{"compound": "Li4CuAgGe2", "space_group": "R-3m", "method": "r2SCAN+rVV10", "shear modulus G [GPa]": 40, "modulus of elasticity in tension [GPa]": 97}
{"compound": "Ge2SiSe6", "space_group": "C2/c, monoclinic", "method": "r2SCAN+rVV10", "shear modulus G [GPa]": 17, "modulus of elasticity in tension [GPa]": 42}